Formula & Case & Method & Remark & Intensity-weighted centroid of the harmonic frequencies [cm-1] \\
\hline
hydroxylated α-cristobalite SiO2(101) (single silanols, 4.9 OH/nm²) & band of the rock of CH3 bonded to N (the 3rd highest in wavenumber of 4 such; 2 modes per cell) at the reacting site after the step O-H* + SiMe2(NMe2)2 → O-SiMe(NMe2)2* + CH4, slab model with a cell area of 1.6 nm² & rev-vdW-DF2 & such values missed their lab check in r2SCAN+rVV10; the product may have lower forms & 1141 \\